Simulation summary

YNi₄Zn₈ (I4/mmm, No. 139), (101) surface, nonmagnetic calculation / DFT (r2SCAN) / surface energy 1.6 J/m²